DFT results

- Hf2Pb (space group P63/mmc): r2SCAN meta-GGA shear modulus μ 50 GPa, E 131 GPa
- CsTlTe (space group Pnma, #62): r2SCAN meta-GGA calculated minimum direct band gap 1.84 eV, calculated energy gap including spin-orbit interaction 1.49 eV
- MgIn4ON4 (space group Pmn21, #31), start: HSE06: GW (G₀W₀@HSE06) calculated E_gap 1.11 eV
- Ca2Os3Zn (space group P63/mmc), (0001) surface, slab: large: RPBE (remark: relaxed again to a volume 9% larger than its try's) RPBE ΔE_ads(*N) -0.70 eV, RPBE ΔE_ads(*O) -0.19 eV, nitrogen adsorption energy minus oxygen adsorption energy calculated with the RPBE functional -0.51 eV
- Ba3LaBC25F5 (space group P1, #1): r2SCAN meta-GGA E_f -0.93 eV per atom
- TaGeAs (space group P4/nmm): the RPA on the rivals' mixture (on r²SCAN's orbitals) energy above the mixture of competing phases (RPA) -1 meV per atom
- SrCa3Cu4N4 (space group P-4m2, #115): r2SCAN meta-GGA V/N 15.7 Å3/atom
- Cs3NaW2S8 (space group P-3m1): HSE06+D3 calculated minimum direct band gap 2.93 eV, calculated energy gap including spin-orbit interaction 2.89 eV, density 4.11 g/cm³, energy relative to the most stable decomposition products 43 meV per atom
- HfNi4P4 (space group P4/mmm), (001) surface, slab: large: RPBE adsorption energy of COOH calculated with the RPBE functional -0.24 eV, adsorption energy of HCOO calculated with the RPBE functional -0.30 eV, difference in adsorption energies ΔΔE_ads(COOH − HCOO) at the RPBE level 0.06 eV
- Cu18O17(O2) (space group P1): r²SCAN+U+rVV10 maximum local magnetic moment 0.65 μB, magnetization 0.00 T, energy change from FM to the most stable non-FM ordering -39 meV per magnetic atom
- Fe(SO4)(OH) (space group P-1, #2): r²SCAN+U+rVV10 V/N 10.5 Å3/atom
- Ir3Pd13Sb16 (space group P2/m, #10): r2SCAN meta-GGA bulk modulus K 123 GPa
- Gd2LuYSi2O10 (space group P-1, #2): r²SCAN+U ΔSCF, scaled to measurement position of the lowest-energy 4f-5d absorption band of trivalent cerium 3.46 eV, emission energy Eem of the 5d → 4f transition of Ce³⁺ 2.78 eV
- MnBe2P2 (space group P-3m1): r2SCAN meta-GGA V/N 13.9 Å3/atom
- Ba5Sr2O5(O2)2 (space group I4/mmm, #139): HSEsol calculated minimum direct band gap 3.39 eV, density 5.82 g/cm³, energy relative to the most stable decomposition products 36 meV per atom
- La5Sn3C (space group P63/mcm): r2SCAN meta-GGA E_f -0.75 eV per atom